Relaxed structures from a DFT study of these cases:
- a layer of atomic N on the Si-terminated ZrSi2(021) surface; axes c < a < b, 9.8 N atoms/nm²
- subsurface interstitial N under the Si-terminated ZrSi2(021) surface; axes c < a < b
- inward diffusion of N at the Si-terminated ZrSi2(021) surface; axes c < a < b
- outward diffusion of N at the Si-terminated ZrSi2(021) surface; axes c < a < b
- the transition state for diffusion of N into the Si-terminated ZrSi2(021) surface; axes c < a < b

They can include metastable forms, forms that only their symmetry keeps from distorting, and reference structures, such as a clean host or a free molecule. Many lattices were held, and may come from another functional. Learned potentials proposed many of the starting structures, and made any amorphous part.

A slab (6 N, 32 Si and 16 Zr atoms), relaxed in rev-vdW-DF2 with the first 16 atoms held:
54
Lattice="8.4584 0 0 -1.6152 7.2137 0 0 0 25.7" pbc="T T F"
Si 7.926 1.775 5.5
Si 7.119 5.381 5.5
Si 4.59 1.028 5.852
Si 3.782 4.634 5.852
Zr 1.922 0.43 6.544
Zr 1.115 4.037 6.544
Zr 6.049 3.248 6.8
Zr 5.241 6.855 6.8
Si 3.381 2.651 7.493
Si 2.574 6.258 7.493
Si 0.045 1.904 7.844
Si -0.763 5.511 7.844
Si 6.331 1.417 8.789
Si 5.524 5.024 8.789
Si 2.995 0.67 9.141
Si 2.187 4.277 9.141
Zr 0.319 0.072 9.834
Zr -0.489 3.679 9.834
Zr 4.46 2.893 10.123
Zr 3.652 6.5 10.123
Si 1.782 2.297 10.809
Si 0.974 5.903 10.809
Si 6.898 1.546 11.148
Si 6.09 5.153 11.148
Si 4.734 1.061 12.091
Si 3.927 4.668 12.09
Si 1.391 0.313 12.468
Si 0.584 3.92 12.468
Zr 6.396 3.328 13.138
Zr 5.589 6.935 13.138
Zr 2.851 2.533 13.402
Zr 2.044 6.14 13.402
Si 0.194 1.94 14.217
Si -0.613 5.547 14.217
Si 5.277 1.181 14.418
Si 4.469 4.788 14.418
Si 3.162 0.706 15.41
Si 2.354 4.313 15.41
Si 7.366 3.541 15.816
Si 6.558 7.148 15.816
Zr 4.677 2.939 16.473
Zr 3.869 6.545 16.474
Zr 1.358 2.193 17.219
Zr 0.55 5.8 17.22
Si 7.103 1.589 17.44
Si 6.296 5.196 17.441
N 5.464 1.221 17.807
N 4.656 4.828 17.808
N 2 0.445 18.243
N 3.335 2.638 18.169
N 1.193 4.051 18.243
N 2.527 6.245 18.169
Si 3.727 0.832 18.307
Si 2.92 4.439 18.307

A slab (6 N, 32 Si and 16 Zr atoms), relaxed in rev-vdW-DF2 with the first 16 atoms held:
54
Lattice="8.4584 0 0 -1.6152 7.2137 0 0 0 25.7" pbc="T T F"
Si 7.926 1.775 5.5
Si 7.119 5.381 5.5
Si 4.59 1.028 5.852
Si 3.782 4.634 5.852
Zr 1.922 0.43 6.544
Zr 1.115 4.037 6.544
Zr 6.049 3.248 6.8
Zr 5.241 6.855 6.8
Si 3.381 2.651 7.493
Si 2.574 6.258 7.493
Si 0.045 1.904 7.844
Si -0.763 5.511 7.844
Si 6.331 1.417 8.789
Si 5.524 5.024 8.789
Si 2.995 0.67 9.141
Si 2.187 4.277 9.141
Zr 0.321 0.073 9.835
Zr -0.484 3.679 9.856
Zr 4.467 2.897 10.132
Zr 3.654 6.498 10.135
Si 1.795 2.293 10.8
Si 0.982 5.906 10.803
Si 6.891 1.54 11.141
Si 6.087 5.158 11.142
Si 4.734 1.06 12.092
Si 3.943 4.679 12.113
Si 1.404 0.323 12.438
Si 0.579 3.905 12.488
Zr 6.366 3.317 13.132
Zr 5.582 6.942 13.143
Zr 2.88 2.548 13.382
Zr 2.047 6.146 13.421
Si -0.603 5.537 14.109
Si 0.218 1.915 14.176
Si 5.259 1.161 14.441
Si 4.529 4.83 14.467
Si 3.121 0.71 15.411
Si 2.395 4.362 15.423
Si 7.476 3.574 15.676
Si 6.634 7.114 15.762
Zr 4.551 2.901 16.365
Zr 4.019 6.637 16.575
Zr 0.444 5.852 16.876
N 7.624 0.96 17.025
Zr 1.219 2.171 17.029
N 6.465 3.404 17.215
Si 6.2 5.194 17.532
N 5.122 1.015 18.008
N 0.908 4.106 18.005
Si 2.618 4.501 18.058
N 2.075 0.4 18.19
Si 6.725 1.846 18.233
N 3.28 2.911 18.188
Si 3.496 1.247 18.418

A slab (6 N, 32 Si and 16 Zr atoms), relaxed in rev-vdW-DF2 with the first 16 atoms held:
54
Lattice="8.4584 0 0 -1.6152 7.2137 0 0 0 25.7" pbc="T T F"
Si 7.926 1.775 5.5
Si 7.119 5.381 5.5
Si 4.59 1.028 5.852
Si 3.782 4.634 5.852
Zr 1.922 0.43 6.544
Zr 1.115 4.037 6.544
Zr 6.049 3.248 6.8
Zr 5.241 6.855 6.8
Si 3.381 2.651 7.493
Si 2.574 6.258 7.493
Si 0.045 1.904 7.844
Si -0.763 5.511 7.844
Si 6.331 1.417 8.789
Si 5.524 5.024 8.789
Si 2.995 0.67 9.141
Si 2.187 4.277 9.141
Zr 0.316 0.073 9.844
Zr -0.487 3.677 9.841
Zr 4.464 2.891 10.13
Zr 3.656 6.509 10.129
Si 1.783 2.304 10.797
Si 0.982 5.91 10.789
Si 6.093 5.138 11.146
Si 6.894 1.567 11.152
Si 4.755 1.081 12.123
Si 3.93 4.653 12.079
Si 1.374 0.311 12.467
Si 0.589 3.9 12.454
Zr 5.545 6.918 13.106
Zr 6.4 3.319 13.199
Zr 2.849 2.538 13.404
Zr 2.06 6.148 13.356
Si -0.61 5.59 14.087
Si 0.179 1.988 14.207
Si 4.412 4.747 14.406
Si 5.332 1.213 14.5
Si 3.171 0.69 15.34
Si 2.216 4.316 15.395
Si 6.62 7.091 15.606
Si 7.503 3.564 16.076
Zr 3.8 6.439 16.337
Zr 4.587 3 16.559
Zr 0.433 5.956 16.787
Zr 1.404 2.042 16.939
N 7.757 2.359 17.431
N 4.913 4.923 17.713
Si 6.294 6.001 17.829
N 2.932 3.171 17.861
Si 6.889 0.996 17.962
N 5.173 1.22 18.026
N 2.348 5.901 18.102
N 2.056 0.522 18.226
Si 3.72 0.363 18.379
Si 3.408 4.613 18.647

A slab (6 N, 32 Si and 16 Zr atoms), relaxed in rev-vdW-DF2 with the first 16 atoms held:
54
Lattice="8.4584 0 0 -1.6152 7.2137 0 0 0 25.7" pbc="T T F"
Si 7.926 1.775 5.5
Si 7.119 5.381 5.5
Si 4.59 1.028 5.852
Si 3.782 4.634 5.852
Zr 1.922 0.43 6.544
Zr 1.115 4.037 6.544
Zr 6.049 3.248 6.8
Zr 5.241 6.855 6.8
Si 3.381 2.651 7.493
Si 2.574 6.258 7.493
Si 0.045 1.904 7.844
Si -0.763 5.511 7.844
Si 6.331 1.417 8.789
Si 5.524 5.024 8.789
Si 2.995 0.67 9.141
Si 2.187 4.277 9.141
Zr 0.321 0.072 9.849
Zr -0.486 3.678 9.841
Zr 4.463 2.894 10.13
Zr 3.657 6.502 10.128
Si 1.784 2.299 10.803
Si 0.988 5.902 10.799
Si 6.89 1.554 11.145
Si 6.095 5.143 11.144
Si 4.727 1.07 12.096
Si 3.947 4.661 12.101
Si 1.389 0.286 12.476
Si 0.586 3.916 12.462
Zr 5.572 6.932 13.119
Zr 6.423 3.324 13.185
Zr 2.846 2.545 13.41
Zr 2.065 6.143 13.391
Si -0.613 5.542 14.135
Si 0.194 1.938 14.186
Si 5.294 1.194 14.444
Si 4.509 4.761 14.426
Si 3.18 0.719 15.383
Si 2.406 4.338 15.399
Si 6.597 7.123 15.682
Si 7.362 3.196 15.997
Zr 3.828 6.518 16.364
Zr 4.659 2.889 16.554
Zr 0.453 5.895 16.892
Zr 1.449 2.111 17.004
N 0.122 3.841 17.06
Si 6.998 1.186 17.81
N 4.962 4.875 17.801
N 5.225 1.152 17.938
Si 6.235 6.072 17.907
N 3.045 2.98 18.127
N 2.049 0.458 18.225
N 2.385 5.923 18.211
Si 3.729 0.418 18.422
Si 3.385 4.576 18.403

A slab (6 N, 32 Si and 16 Zr atoms), relaxed in rev-vdW-DF2 with the first 16 atoms held:
54
Lattice="8.4584 0 0 -1.6152 7.2137 0 0 0 25.7" pbc="T T F"
Si 7.926 1.775 5.5
Si 7.119 5.381 5.5
Si 4.59 1.028 5.852
Si 3.782 4.634 5.852
Zr 1.922 0.43 6.544
Zr 1.115 4.037 6.544
Zr 6.049 3.248 6.8
Zr 5.241 6.855 6.8
Si 3.381 2.651 7.493
Si 2.574 6.258 7.493
Si 0.045 1.904 7.844
Si -0.763 5.511 7.844
Si 6.331 1.417 8.789
Si 5.524 5.024 8.789
Si 2.995 0.67 9.141
Si 2.187 4.277 9.141
Zr 0.319 0.074 9.847
Zr -0.487 3.678 9.835
Zr 4.458 2.893 10.137
Zr 3.649 6.499 10.135
Si 1.785 2.302 10.811
Si 0.986 5.898 10.807
Si 6.888 1.553 11.139
Si 6.087 5.143 11.131
Si 4.74 1.07 12.122
Si 3.934 4.659 12.108
Si 0.586 3.925 12.441
Si 1.39 0.311 12.463
Zr 5.562 6.924 13.102
Zr 6.426 3.335 13.166
Zr 2.836 2.554 13.43
Zr 2.05 6.12 13.421
Si 0.19 1.914 14.142
Si -0.638 5.571 14.135
Si 4.485 4.765 14.41
Si 5.337 1.203 14.461
Si 3.225 0.728 15.393
Si 2.197 4.296 15.492
Si 6.579 7.168 15.69
Si 7.513 3.526 15.846
Zr 3.847 6.478 16.364
Zr 4.694 2.955 16.527
N 0.65 3.937 16.621
Zr 0.441 6.048 16.921
Zr 1.44 1.966 16.996
N 4.958 4.802 17.826
Si 7.12 1.072 17.904
N 5.333 1.198 17.883
Si 6.251 5.966 17.868
N 3.053 2.919 18.103
N 2.438 5.971 18.221
N 2.106 0.457 18.348
Si 3.342 4.548 18.317
Si 3.811 0.485 18.421

A slab (6 N, 32 Si and 16 Zr atoms), relaxed in rev-vdW-DF2 with the first 16 atoms held:
54
Lattice="8.4584 0 0 -1.6152 7.2137 0 0 0 25.7" pbc="T T F"
Si 7.926 1.775 5.5
Si 7.119 5.381 5.5
Si 4.59 1.028 5.852
Si 3.782 4.634 5.852
Zr 1.922 0.43 6.544
Zr 1.115 4.037 6.544
Zr 6.049 3.248 6.8
Zr 5.241 6.855 6.8
Si 3.381 2.651 7.493
Si 2.574 6.258 7.493
Si 0.045 1.904 7.844
Si -0.763 5.511 7.844
Si 6.331 1.417 8.789
Si 5.524 5.024 8.789
Si 2.995 0.67 9.141
Si 2.187 4.277 9.141
Zr 0.317 0.075 9.845
Zr -0.488 3.68 9.843
Zr 4.464 2.893 10.133
Zr 3.659 6.506 10.134
Si 1.785 2.294 10.803
Si 0.978 5.907 10.798
Si 6.091 5.146 11.144
Si 6.894 1.551 11.151
Si 4.744 1.068 12.114
Si 3.942 4.667 12.101
Si 0.595 3.923 12.431
Si 1.39 0.305 12.461
Zr 5.574 6.926 13.149
Zr 6.384 3.329 13.168
Zr 2.853 2.545 13.393
Zr 2.058 6.147 13.379
Si -0.59 5.452 14.115
Si 0.178 1.988 14.228
Si 4.457 4.789 14.436
Si 5.319 1.206 14.477
Si 3.17 0.704 15.361
Si 2.336 4.307 15.401
Si 6.799 7.17 15.595
Si 7.471 3.462 15.952
Zr 4.605 2.987 16.512
Zr 3.881 6.533 16.471
Zr 0.532 5.845 16.752
Zr 1.452 2.028 16.936
N 7.47 0.164 17.174
Si 6.443 5.709 17.714
N 4.924 4.878 17.755
N 2.856 3.189 17.862
N 5.103 1.259 17.985
Si 6.842 1.68 17.995
N 2.418 5.938 18.108
N 2.007 0.446 18.194
Si 3.677 0.387 18.375
Si 3.408 4.586 18.682

A slab (6 N, 32 Si and 16 Zr atoms), relaxed in rev-vdW-DF2 with the first 16 atoms held:
54
Lattice="8.4584 0 0 -1.6152 7.2137 0 0 0 25.7" pbc="T T F"
Si 7.926 1.775 5.5
Si 7.119 5.381 5.5
Si 4.59 1.028 5.852
Si 3.782 4.634 5.852
Zr 1.922 0.43 6.544
Zr 1.115 4.037 6.544
Zr 6.049 3.248 6.8
Zr 5.241 6.855 6.8
Si 3.381 2.651 7.493
Si 2.574 6.258 7.493
Si 0.045 1.904 7.844
Si -0.763 5.511 7.844
Si 6.331 1.417 8.789
Si 5.524 5.024 8.789
Si 2.995 0.67 9.141
Si 2.187 4.277 9.141
Zr 0.319 0.072 9.84
Zr -0.487 3.68 9.84
Zr 4.467 2.891 10.133
Zr 3.659 6.506 10.13
Si 1.79 2.305 10.782
Si 0.991 5.909 10.773
Si 6.9 1.556 11.156
Si 6.105 5.153 11.155
Si 4.746 1.066 12.113
Si 3.952 4.662 12.092
Si 1.372 0.291 12.476
Si 0.562 3.93 12.466
Zr 6.383 3.309 13.174
Zr 5.551 6.943 13.157
Zr 2.849 2.533 13.389
Zr 2.06 6.131 13.37
Si 0.215 2.009 14.086
Si -0.621 5.57 14.104
Si 4.445 4.747 14.424
Si 5.279 1.193 14.481
Si 3.133 0.651 15.359
Si 2.261 4.302 15.404
Si 8.045 0.086 15.816
Si 7.414 3.362 15.998
Zr 3.74 6.423 16.347
Zr 4.547 2.935 16.507
Zr 0.329 5.885 16.804
Zr 1.429 2.031 16.875
N 7.71 1.737 16.953
N 4.823 4.827 17.813
N 5.134 1.112 17.945
Si 6.242 5.838 17.869
N 2.926 2.928 18.106
N 1.935 0.426 18.163
Si 6.836 0.861 18.21
N 2.233 5.862 18.197
Si 3.613 0.369 18.348
Si 3.243 4.525 18.387

A slab (6 N, 32 Si and 16 Zr atoms), relaxed in rev-vdW-DF2 with the first 16 atoms held:
54
Lattice="8.4584 0 0 -1.6152 7.2137 0 0 0 25.7" pbc="T T F"
Si 7.926 1.775 5.5
Si 7.119 5.381 5.5
Si 4.59 1.028 5.852
Si 3.782 4.634 5.852
Zr 1.922 0.43 6.544
Zr 1.115 4.037 6.544
Zr 6.049 3.248 6.8
Zr 5.241 6.855 6.8
Si 3.381 2.651 7.493
Si 2.574 6.258 7.493
Si 0.045 1.904 7.844
Si -0.763 5.511 7.844
Si 6.331 1.417 8.789
Si 5.524 5.024 8.789
Si 2.995 0.67 9.141
Si 2.187 4.277 9.141
Zr 0.308 0.068 9.847
Zr -0.49 3.677 9.838
Zr 3.657 6.498 10.145
Zr 4.461 2.901 10.151
Si 1.781 2.294 10.803
Si 0.985 5.903 10.79
Si 6.881 1.515 11.134
Si 6.064 5.157 11.142
Si 4.73 1.079 12.13
Si 3.946 4.66 12.198
Si 1.377 0.311 12.436
Si 0.626 3.944 12.407
Zr 6.44 3.312 13.062
Zr 5.496 6.904 13.213
Zr 2.831 2.529 13.413
Zr 2.014 6.178 13.376
Si -0.615 5.546 14.12
Si 0.195 1.891 14.18
Si 5.329 1.377 14.54
Si 4.631 4.549 14.622
N 5.852 3.296 15.369
Si 2.379 4.378 15.438
Si 3.284 0.74 15.47
Si 7.617 3.586 15.691
Si 6.611 7.079 15.692
Zr 3.942 6.565 16.263
Zr 0.409 5.859 16.779
Zr 1.41 1.978 16.885
Zr 4.854 2.551 17.211
N 4.744 4.845 17.835
Si 6.163 5.859 17.926
N 2.982 2.856 18.009
Si 3.033 4.543 17.958
N 1.986 0.376 18.135
N 5.072 0.632 18.263
Si 6.877 0.861 18.332
Si 1.929 7.136 18.623
N 1.827 5.443 18.716

A slab (6 N, 32 Si and 16 Zr atoms), relaxed in rev-vdW-DF2 with the first 16 atoms held:
54
Lattice="8.4584 0 0 -1.6152 7.2137 0 0 0 25.7" pbc="T T F"
Si 7.926 1.775 5.5
Si 7.119 5.381 5.5
Si 4.59 1.028 5.852
Si 3.782 4.634 5.852
Zr 1.922 0.43 6.544
Zr 1.115 4.037 6.544
Zr 6.049 3.248 6.8
Zr 5.241 6.855 6.8
Si 3.381 2.651 7.493
Si 2.574 6.258 7.493
Si 0.045 1.904 7.844
Si -0.763 5.511 7.844
Si 6.331 1.417 8.789
Si 5.524 5.024 8.789
Si 2.995 0.67 9.141
Si 2.187 4.277 9.141
Zr 0.305 0.07 9.841
Zr -0.49 3.675 9.84
Zr 4.471 2.876 10.143
Zr 3.657 6.514 10.14
Si 1.787 2.286 10.793
Si 0.977 5.903 10.781
Si 6.062 5.153 11.144
Si 6.893 1.547 11.156
Si 3.882 4.652 12.055
Si 4.798 1.079 12.226
Si 1.388 0.298 12.428
Si 0.601 3.921 12.414
Zr 6.409 3.341 13.153
Zr 5.54 6.912 13.174
Zr 2.86 2.516 13.385
Zr 2.012 6.116 13.362
Si 0.268 1.902 14.119
Si -0.639 5.549 14.165
Si 4.318 4.757 14.376
Si 5.526 1.303 14.705
Si 3.259 0.723 15.354
Si 2.196 4.291 15.394
N 6.154 2.835 15.456
Si -0.727 3.52 15.738
Si 6.575 7.159 15.725
Zr 3.833 6.391 16.422
Zr 4.376 3.036 16.674
Zr 0.435 5.945 16.84
Zr 1.384 2.01 16.951
N 4.867 4.784 17.842
Si 7.048 0.971 17.927
N 5.253 1.167 17.933
Si 6.232 5.887 17.903
N 2.797 3.081 18.109
N 2.36 5.895 18.136
N 2.073 0.456 18.21
Si 3.762 0.372 18.368
Si 3.322 4.569 18.767

A slab (6 N, 32 Si and 16 Zr atoms), relaxed in rev-vdW-DF2 with the first 16 atoms held:
54
Lattice="8.4584 0 0 -1.6152 7.2137 0 0 0 25.7" pbc="T T F"
Si 7.926 1.775 5.5
Si 7.119 5.381 5.5
Si 4.59 1.028 5.852
Si 3.782 4.634 5.852
Zr 1.922 0.43 6.544
Zr 1.115 4.037 6.544
Zr 6.049 3.248 6.8
Zr 5.241 6.855 6.8
Si 3.381 2.651 7.493
Si 2.574 6.258 7.493
Si 0.045 1.904 7.844
Si -0.763 5.511 7.844
Si 6.331 1.417 8.789
Si 5.524 5.024 8.789
Si 2.995 0.67 9.141
Si 2.187 4.277 9.141
Zr 0.316 0.07 9.843
Zr -0.484 3.68 9.843
Zr 4.464 2.891 10.133
Zr 3.654 6.499 10.132
Si 1.779 2.289 10.813
Si 0.981 5.909 10.799
Si 6.9 1.543 11.146
Si 6.087 5.145 11.147
Si 4.743 1.07 12.091
Si 3.928 4.657 12.107
Si 0.593 3.929 12.444
Si 1.386 0.309 12.454
Zr 5.558 6.916 13.147
Zr 6.419 3.31 13.157
Zr 2.861 2.517 13.405
Zr 2.048 6.158 13.382
Si 0.2 1.966 14.213
Si -0.633 5.512 14.151
Si 5.314 1.235 14.447
Si 4.492 4.68 14.424
Si 3.199 0.747 15.394
Si 2.268 4.279 15.379
Si 8.265 0.009 15.703
Si 7.572 3.471 15.88
Zr 3.94 6.521 16.233
Zr 0.423 5.884 16.712
Zr 4.842 2.653 16.799
N 2.387 5.104 16.966
Zr 1.72 1.814 17.342
N 4.945 4.766 17.624
Si 6.29 5.833 17.787
N 5.294 0.848 18.006
Si 7.131 0.907 17.989
N 3.201 2.897 18.206
N 2.443 0.137 18.303
Si 3.349 4.597 18.394
Si 2.44 7.069 18.796
N 2.939 5.704 19.584

A slab (6 N, 32 Si and 16 Zr atoms), relaxed in rev-vdW-DF2 with the first 16 atoms held:
54
Lattice="8.4584 0 0 -1.6152 7.2137 0 0 0 25.7" pbc="T T F"
Si 7.926 1.775 5.5
Si 7.119 5.381 5.5
Si 4.59 1.028 5.852
Si 3.782 4.634 5.852
Zr 1.922 0.43 6.544
Zr 1.115 4.037 6.544
Zr 6.049 3.248 6.8
Zr 5.241 6.855 6.8
Si 3.381 2.651 7.493
Si 2.574 6.258 7.493
Si 0.045 1.904 7.844
Si -0.763 5.511 7.844
Si 6.331 1.417 8.789
Si 5.524 5.024 8.789
Si 2.995 0.67 9.141
Si 2.187 4.277 9.141
Zr 0.31 0.086 9.849
Zr -0.49 3.663 9.851
Zr 4.479 2.896 10.134
Zr 3.661 6.502 10.127
Si 1.836 2.297 10.698
Si 0.991 5.906 10.76
Si 6.863 1.539 11.185
Si 6.082 5.147 11.159
Si 4.699 1.032 12.106
Si 3.892 4.681 12.104
Si 1.263 0.464 12.477
Si 0.536 3.754 12.463
Zr 6.251 3.333 13.208
Zr 5.467 6.859 13.177
N 0.78 2.097 13.385
Zr 2.904 2.543 13.394
Zr 1.95 6.126 13.396
Si -0.667 5.47 14.199
Si 5.217 1.145 14.491
Si 4.339 4.743 14.464
Si -0.381 1.869 14.675
Si 3.068 0.699 15.415
Si 2.208 4.274 15.438
Si 6.556 7.007 15.766
Si 7.36 3.646 16.055
Zr 3.775 6.455 16.436
Zr 4.593 2.907 16.613
Zr 0.42 5.907 16.886
Zr 1.367 2.009 17.103
N 4.882 4.815 17.773
N 5.212 1.143 17.989
Si 7.012 1.055 17.968
N 2.92 3.045 18.035
Si 6.215 5.94 17.98
N 2.351 5.866 18.192
N 2.045 0.435 18.294
Si 3.731 0.344 18.458
Si 3.381 4.545 18.661

A slab (6 N, 32 Si and 16 Zr atoms), relaxed in rev-vdW-DF2 with the first 16 atoms held:
54
Lattice="8.4584 0 0 -1.6152 7.2137 0 0 0 25.7" pbc="T T F"
Si 7.926 1.775 5.5
Si 7.119 5.381 5.5
Si 4.59 1.028 5.852
Si 3.782 4.634 5.852
Zr 1.922 0.43 6.544
Zr 1.115 4.037 6.544
Zr 6.049 3.248 6.8
Zr 5.241 6.855 6.8
Si 3.381 2.651 7.493
Si 2.574 6.258 7.493
Si 0.045 1.904 7.844
Si -0.763 5.511 7.844
Si 6.331 1.417 8.789
Si 5.524 5.024 8.789
Si 2.995 0.67 9.141
Si 2.187 4.277 9.141
Zr 0.304 0.068 9.857
Zr -0.504 3.672 9.867
Zr 4.489 2.896 10.035
Zr 3.653 6.498 10.18
Si 1.714 2.277 10.828
Si 0.958 5.896 10.833
Si 6.937 1.525 11.17
Si 6.119 5.181 11.158
Si 4.726 1.077 12.164
N 4.381 2.87 12.22
Si 3.936 4.647 12.165
Si 1.368 0.306 12.504
Si 0.569 3.915 12.487
Zr 5.536 6.907 13.188
Zr 6.359 3.324 13.259
Zr 2.046 6.137 13.415
Zr 2.743 2.519 13.631
Si 0.092 1.945 14.32
Si -0.658 5.511 14.266
Si 5.309 1.149 14.584
Si 4.394 4.78 14.561
Si 3.162 0.641 15.518
Si 2.219 4.359 15.544
Si 6.55 7.14 15.772
Si 7.41 3.557 15.965
Zr 3.809 6.508 16.475
Zr 4.636 2.887 16.616
Zr 1.339 2.032 16.997
Zr 0.386 5.933 16.954
N 4.902 4.789 17.893
Si 6.226 5.923 17.946
Si 7.07 1.046 17.991
N 5.275 1.188 18.043
N 2.931 2.965 18.138
N 2.03 0.471 18.266
N 2.341 5.939 18.343
Si 3.728 0.453 18.424
Si 3.297 4.555 18.427

A slab (6 N, 32 Si and 16 Zr atoms), relaxed in rev-vdW-DF2 with the first 16 atoms held:
54
Lattice="8.4584 0 0 -1.6152 7.2137 0 0 0 25.7" pbc="T T F"
Si 7.926 1.775 5.5
Si 7.119 5.381 5.5
Si 4.59 1.028 5.852
Si 3.782 4.634 5.852
Zr 1.922 0.43 6.544
Zr 1.115 4.037 6.544
Zr 6.049 3.248 6.8
Zr 5.241 6.855 6.8
Si 3.381 2.651 7.493
Si 2.574 6.258 7.493
Si 0.045 1.904 7.844
Si -0.763 5.511 7.844
Si 6.331 1.417 8.789
Si 5.524 5.024 8.789
Si 2.995 0.67 9.141
Si 2.187 4.277 9.141
Zr -0.486 3.68 9.836
Zr 0.318 0.073 9.873
Zr 4.468 2.895 10.114
Zr 3.658 6.503 10.127
Si 1.8 2.302 10.767
Si 0.972 5.92 10.838
Si 6.881 1.56 11.135
Si 6.085 5.128 11.148
Si 4.713 1.095 12.078
Si 3.935 4.627 12.078
Si 0.619 3.905 12.369
Si 1.378 0.29 12.602
Zr 5.458 6.923 13.081
Zr 6.38 3.282 13.171
Zr 2.842 2.526 13.411
Zr 2.169 6.116 13.371
N -1.079 6.48 13.975
Si 0.171 2.097 14.294
Si -0.158 5.039 14.328
Si 5.308 1.191 14.443
Si 4.464 4.726 14.424
Si 3.218 0.669 15.375
Si 8.357 0.024 15.545
Si 2.37 4.317 15.464
Si 7.566 3.518 16.054
Zr 3.971 6.533 16.392
Zr 4.801 2.888 16.563
Zr 1.544 2.071 16.915
Zr 0.645 5.942 16.935
N 5.092 4.844 17.687
Si 6.426 5.964 17.686
Si 7.203 1.103 17.847
N 3.126 3.081 17.926
N 5.408 1.177 17.968
N 2.246 0.494 18.228
N 2.564 5.914 18.192
Si 3.924 0.402 18.472
Si 3.594 4.572 18.559

A slab (6 N, 32 Si and 16 Zr atoms), relaxed in rev-vdW-DF2 with the first 16 atoms held:
54
Lattice="8.4584 0 0 -1.6152 7.2137 0 0 0 25.7" pbc="T T F"
Si 7.926 1.775 5.5
Si 7.119 5.381 5.5
Si 4.59 1.028 5.852
Si 3.782 4.634 5.852
Zr 1.922 0.43 6.544
Zr 1.115 4.037 6.544
Zr 6.049 3.248 6.8
Zr 5.241 6.855 6.8
Si 3.381 2.651 7.493
Si 2.574 6.258 7.493
Si 0.045 1.904 7.844
Si -0.763 5.511 7.844
Si 6.331 1.417 8.789
Si 5.524 5.024 8.789
Si 2.995 0.67 9.141
Si 2.187 4.277 9.141
Zr 0.314 0.07 9.845
Zr -0.493 3.68 9.841
Zr 4.465 2.894 10.137
Zr 3.655 6.5 10.127
Si 1.773 2.294 10.81
Si 0.982 5.904 10.804
Si 6.898 1.55 11.145
Si 6.094 5.152 11.142
Si 4.751 1.053 12.099
Si 3.942 4.677 12.095
Si 0.588 3.921 12.437
Si 1.395 0.312 12.461
Zr 6.39 3.331 13.168
Zr 5.573 6.932 13.152
Zr 2.883 2.548 13.376
Zr 2.063 6.136 13.395
Si 0.148 1.991 14.172
Si -0.62 5.525 14.198
Si 5.34 1.19 14.447
Si 4.498 4.789 14.45
Si 3.156 0.687 15.395
Si 2.307 4.291 15.479
Si 8.262 0.009 15.706
N 2.763 2.454 15.709
Si 7.529 3.583 15.826
Zr 3.881 6.544 16.401
Zr 4.723 2.934 16.61
Zr 0.514 5.967 16.844
Zr 1.339 2.151 17.333
N 5.014 4.826 17.831
Si 7.153 1.053 17.93
Si 6.344 5.96 17.895
N 5.362 1.239 17.975
N 2.193 0.516 18.201
N 2.477 5.987 18.261
N 2.995 3.033 18.361
Si 3.429 4.617 18.443
Si 3.868 0.477 18.499

A slab (6 N, 32 Si and 16 Zr atoms), relaxed in rev-vdW-DF2 with the first 16 atoms held:
54
Lattice="8.4584 0 0 -1.6152 7.2137 0 0 0 25.7" pbc="T T F"
Si 7.926 1.775 5.5
Si 7.119 5.381 5.5
Si 4.59 1.028 5.852
Si 3.782 4.634 5.852
Zr 1.922 0.43 6.544
Zr 1.115 4.037 6.544
Zr 6.049 3.248 6.8
Zr 5.241 6.855 6.8
Si 3.381 2.651 7.493
Si 2.574 6.258 7.493
Si 0.045 1.904 7.844
Si -0.763 5.511 7.844
Si 6.331 1.417 8.789
Si 5.524 5.024 8.789
Si 2.995 0.67 9.141
Si 2.187 4.277 9.141
Zr 0.319 0.072 9.836
Zr -0.486 3.679 9.842
Zr 4.47 2.889 10.132
Zr 3.658 6.508 10.135
Si 1.796 2.299 10.781
Si 0.99 5.901 10.771
Si 6.905 1.55 11.159
Si 6.104 5.153 11.154
Si 4.753 1.074 12.124
Si 3.946 4.671 12.089
Si 1.38 0.283 12.455
Si 0.559 3.932 12.482
Zr 6.383 3.307 13.173
Zr 5.555 6.94 13.162
Zr 2.855 2.545 13.393
Zr 2.045 6.142 13.367
Si 0.246 1.882 14.058
Si -0.607 5.554 14.111
Si 4.412 4.783 14.416
Si 5.286 1.21 14.499
Si 3.126 0.687 15.348
Si 2.239 4.342 15.416
Si 8.079 0.101 15.898
Si 7.372 3.321 15.872
Zr 3.791 6.451 16.416
Zr 4.464 3.025 16.471
Zr 0.36 5.932 16.827
N 7.702 1.705 16.912
Zr 1.424 2.039 16.93
Si 6.546 4.625 17.837
N 4.827 4.986 17.797
N 5.149 1.102 17.908
N 2.92 3.03 18.055
N 1.966 0.458 18.205
N 2.279 5.891 18.177
Si 6.573 2.048 18.263
Si 3.646 0.383 18.377
Si 3.312 4.574 18.558

A slab (6 N, 32 Si and 16 Zr atoms), relaxed in rev-vdW-DF2 with the first 16 atoms held:
54
Lattice="8.4584 0 0 -1.6152 7.2137 0 0 0 25.7" pbc="T T F"
Si 7.926 1.775 5.5
Si 7.119 5.381 5.5
Si 4.59 1.028 5.852
Si 3.782 4.634 5.852
Zr 1.922 0.43 6.544
Zr 1.115 4.037 6.544
Zr 6.049 3.248 6.8
Zr 5.241 6.855 6.8
Si 3.381 2.651 7.493
Si 2.574 6.258 7.493
Si 0.045 1.904 7.844
Si -0.763 5.511 7.844
Si 6.331 1.417 8.789
Si 5.524 5.024 8.789
Si 2.995 0.67 9.141
Si 2.187 4.277 9.141
Zr 0.316 0.072 9.842
Zr -0.489 3.678 9.851
Zr 4.462 2.893 10.139
Zr 3.654 6.498 10.136
Si 1.794 2.292 10.792
Si 0.983 5.899 10.796
Si 6.891 1.541 11.146
Si 6.083 5.15 11.14
Si 4.734 1.051 12.091
Si 3.923 4.674 12.109
Si 1.405 0.334 12.431
Si 0.592 3.925 12.443
Zr 5.582 6.925 13.145
Zr 6.368 3.332 13.155
Zr 2.865 2.537 13.394
Zr 2.045 6.142 13.404
Si 0.213 1.9 14.133
Si -0.581 5.492 14.081
Si 5.303 1.178 14.425
Si 4.441 4.844 14.448
Si 3.204 0.701 15.389
Si 2.273 4.237 15.474
Si 7.52 3.629 15.674
Si 6.743 7.146 15.692
Zr 4.635 2.967 16.355
Zr 4.148 6.74 16.605
Zr 1.279 1.93 16.85
Zr 0.491 5.87 16.771
N 7.521 0.804 17.038
N 2.661 3.564 17.169
N 4.9 4.922 17.673
Si 6.62 4.566 17.752
N 5.096 1.442 18.047
N 2.467 6.087 18.016
Si 6.774 2.016 18.082
Si 3.684 0.508 18.257
N 2.02 0.622 18.265
Si 3.31 4.595 18.539
